Calculated properties

According to r²SCAN, a neutral tantalum vacancy in fergusonite lutetium tantalate (C2/c, no. 15) has a net magnetic moment of the vacancy supercell relative to the pristine supercell of 1 μ_B.
According to r²SCAN, a neutral Zn vacancy in BaZn3Al2 (Cmcm) has a net magnetic moment of the vacancy supercell relative to the pristine supercell of 0.00 μ_B.
According to HSE06, a neutral oxygen vacancy in TlBa₂NbO₆ (R3̄, no. 148) has a net magnetic moment of the vacancy supercell relative to the pristine supercell of 0.00 μ_B.
At the r²SCAN level, a neutral gallium vacancy in AuGaO₂ (P6₃/mmc, no. 194) shows a net magnetic moment of the vacancy supercell relative to the pristine supercell of 0.00 μ_B.
According to r²SCAN, a neutral nitrogen vacancy in Li₅Mo₇N₁₂ (Cmc2₁, no. 36) has a net magnetic moment of the vacancy supercell relative to the pristine supercell of 0.00 μ_B.
At the r²SCAN level, a neutral O vacancy in NaAc2SbO6 (P21/c) shows a net magnetic moment of the vacancy supercell relative to the pristine supercell of 0.00 μ_B.
At the r²SCAN level, a neutral iron vacancy in Fe₇Al₂Si₄ (P6/mmm, no. 191) shows a net magnetic moment of the vacancy supercell relative to the pristine supercell of -4.87 μ_B.
At the r²SCAN+rVV10 level, a neutral tellurium vacancy in Tm₁₆BiTe₂₆ (C2/m, no. 12) (remark: 4f moments left out) shows a net magnetic moment of the vacancy supercell relative to the pristine supercell of 0.00 μ_B.
According to r²SCAN, a neutral vanadium vacancy in VBO₄ (I4₁/amd, no. 141) has a net magnetic moment of the vacancy supercell relative to the pristine supercell of 1 μ_B.
According to r²SCAN, a neutral sulfur vacancy in CaPd₃S₄ (Pm3̄n, no. 223) has a net magnetic moment of the vacancy supercell relative to the pristine supercell of 0.00 μ_B.
According to r²SCAN, a neutral oxygen vacancy in NiCr₃Ru₄(BO₃)₈ (R3̄, no. 148) has a net magnetic moment of the vacancy supercell relative to the pristine supercell of 2 μ_B.
According to r²SCAN+rVV10, a neutral cadmium vacancy in Cd₃Zn₆Al₂S₁₁ (P31m, no. 157) has a net magnetic moment of the vacancy supercell relative to the pristine supercell of 0.00 μ_B.